First-principles data

Formula; Space group; Case; Functional; Remark; Result
4H-carborundum; -; lanthanum replacing carbon (La_{C}), 4H polytype, hexagonal C site, charge state +3, La relaxed off-center; r2SCAN + T-matrix; "not checked against measurements; the defect's scattering is probably a little low; a charged defect's resonance can depend on the cell's size"; lowest resonant phonon-scattering frequency (sharp or broad, from the scattering phase shifts) 2.8 THz
reaction AlH3(N(CH3)3)* → AlH3* + N(CH3)3* on Al-terminated RuAl(100) precovered with 2.5 acac per nm²; -; 1.61 nm² cell, acac: acetylacetonate; harmonic transition-state theory on rev-vdW-DF2; "this method missed its lab check on clean surfaces' barriers; the barrier may be too high, as the path starts above the reactants' lowest state; may be too fast, as any rise to the separated fragments isn't counted"; "log10 of the forward rate constant in s⁻¹ (200 °C) 4.0; log10 of the forward rate constant in s⁻¹ (300 °C) 5.7; log10 of the forward rate constant in s⁻¹ (400 °C) 7.0; log10 of the reaction probability per collision from the gas (300 °C, if the layer doesn't block it) 0.0"
hydroxylated α-cristobalite SiO2(101) (single silanols, 4.9 OH/nm²); -; band of the Y-O stretch of OH bonded to Y (one mode per cell) at the reacting site before the step Y-O-H* + HfCl4 → Y-O-HfCl3* + HCl (earlier: YCp3 binds at O-H and loses Cp as CpH, then H2O replaces the grafted group's Cp with OH, releasing CpH (twice)), 1.6 nm² supercell; PBEsol; one OH had gained or lost an atom beforehand, which the equation doesn't show; mean length of the stretching bonds 2.016 Å
amorphous In-Ga-Zn-O (In:Ga:Zn = 2:1:1); -; "O atom (bonded to 2 In and 2 Ga; 3.17 Å from the defect) at an O vacancy (charge +2; the missing O was bonded to 2 In, 1 Ga and 1 Zn; nearest metals In at 2.1 Å, Ga at 2.4 Å, In at 2.7 Å, Zn at 2.7 Å and In at 3.5 Å)"; r²SCAN; "not checked against measurements; a learned potential made the glass; without the cell's charged background, about 0.2 eV higher per unit of positive charge; with the core hole its sign may differ"; "initial-state O 1s binding-energy shift (relative to its element's mean in the defect-free film) 0.48 eV; initial-state O 1s binding-energy shift (relative to the same atom without the defect) 0.19 eV"
wurtzite GaN; P63mc; Be on Ga's site next to P on N's site, charge -1, atom: Be with 3 N at 1.78 to 1.79 Å and 1 P at 2.08 Å, part of the defect; r²SCAN; -; Bader charge of Be (ground state) 1.68 e
bare Cu(111); -; band of the N-H stretch of NH bonded to C and two Cu (one mode per cell) at the reacting site after the step aniline → NHPh* + H* (aniline dissociates at a bond to H), 0.9 nm² cell; PBEsol; "not checked against measurements; the product may have lower forms"; infrared intensity (per cell, field normal to the surface) 0.8 km/mol
Cl on O's site in amorphous In-Ga-Zn oxide (In:Ga:Zn = 1:1:2); -; at an O site originally bonded to Zn at 1.97 Å, Zn at 2.07 Å, In at 2.13 Å, In at 2.29 Å; HSE06 (relaxed in HSE06); "a learned potential made the glass; not checked against measurements; one site in one model"; Fermi level, counted upwards from the conduction band minimum, at which the ion takes two electrons and parts into a neutral O vacancy and a distant ion (charge +1) 0.53 eV
Sc-O bond cleavage of the Sc silicate cluster model Sc(OH)2(H2O)-OSi(OH)3 by acid hydrolysis with H3O⁺ in water; -; microsolvated by 3 additional H2O, c(etchant) = 1 mol/L, bond hydrolysis; B3LYP-D4/C-PCM; "this method missed its lab check; the metal has fewer neighbors than in many solids, so may react far more easily than its film; the metal may hold too few waters; ωB97M-V's barriers on metals are below measured ones; forms with a further bridge, which can be much lower, were left out"; Gibbs energy rise at 25 °C (between the two points that set ωB97M-V's barrier) 52.3 kJ/mol